isolated system of one neutral cesium atom and one neutral mercury atom, lowest electronic state found, relative to the separate atoms by scalar-relativistic LDA (remark: not checked against measurements) => interaction energy (0.9 Å apart) 579.0 eV, interaction energy (1 Å apart) 366.3 eV, interaction energy (1.1 Å apart) 234.7 eV, interaction energy (1.2 Å apart) 153.0 eV, interaction energy (1.3 Å apart) 101.6 eV, interaction energy (1.4 Å apart) 68.51 eV
tetragonal (P42/nmc) ZrO2 with Ca on 9.38% of the cation sites and compensating vacancies on 4.69% of the O sites, stress-free, one quasi-random Zr29Ca3O61 cell by DFT-LDA (remark: not checked against measurements) => shortest edge of the pseudocubic cell 5.053 Å, middle edge of the pseudocubic cell 5.070 Å, longest edge of the pseudocubic cell 5.081 Å
a-SiO2 with OH coverage of 4.1 nm⁻², surface O atom (bonded to Si, and to Al of the adsorbate; 0.2 Å below the adsorbate-free surface's top heavy atom) beside reacted AlMe2(OiPr) (split into C4H10AlO (on O) and CH3 (on Si)), coverage 0.69 per nm² by r2SCAN+rVV10 (remark: one small patch, and a learned potential made the glass; the surface is metastable, as it has a lower form; other products may be lower) => bond length O-Si 1.58 Å, bond length O-Al (to the adsorbate) 1.70 Å
non-crystalline La2Si2O7, reaction La-O + H2O → La-OH + H-O of one molecule with one La-O bond, at one 2.64 Å bond picked as typical, with the attacked La bonded to 8 O, and the leaving O to 1 Si and 3 La at angles of 94°, 98° and 113° to the bond by r2SCAN on r2SCAN+rVV10 geometries (remark: not checked against measurements; a learned potential made the glass; other bonds change too; the search is unsure in glasses with a metal) => energy of the molecule beside the bond before it reacts (relative to the free gas and the empty glass) -0.69 eV